First-principles data

When an O atom (bonded to 1 In, 1 Ga and 1 Zn; 2.93 Å from the defect) at an O vacancy (charge +2; the missing O was bonded to 1 In, 2 Ga and 1 Zn; nearest metals Ga at 2.3 Å, In at 2.4 Å, Ga at 2.5 Å, Ga at 2.8 Å and Zn at 2.9 Å) in InGaZnO4 in the amorphous state is calculated with r2SCAN (remark: such values missed their lab check; a learned potential made the glass), the ¹⁷O quadrupole coupling constant (C_Q) is 4.54 MHz and the ηQ is 0.66.
When gaseous BH(OtBu) (name: (tert-butoxo)hydridoboron) is calculated with ωB97M-V without VV10//ωB97X-D3(BJ), the μ_tot is 2.15 D.